DFT results

formula & space group & system & functional & result \\
\hline
lautite (CuAsS) & Pnma & - & hybrid DFT (HSE06) & calculated least direct gap 0.95 eV; calculated band gap with spin-orbit coupling 0.56 eV \\
hexagonal Mg$_{6}$Cu$_{2}$In & P$\bar{6}$2m & (10$\bar{1}$1) facet & DFT (r2SCAN) & surface energy 0.66 J/m² \\
monoclinic ScTa$_{2}$C$_{3}$ & C2/m & (131) facet & DFT (r2SCAN) & surface energy 1.62 J/m² \\
Hf5TaN6 & C2/m & compare: mixture & PBEsol against the same mixture relaxed again & energy in PBEsol above the mixture of its competing phases 58 meV per atom \\